{"compound": "CaAlIn5", "space_group": "P4/mmm, #123", "method": "r²SCAN", "mass per unit volume [g/cc]": 5.963, "nearest-neighbor distance averaged over all atoms [Å]": 3.006, "a-axis lattice constant [Å]": 4.809, "lattice parameter c [Å]": 7.721, "⟨dNN⟩ (Al site, 8-fold coordination) [Å]": 2.889}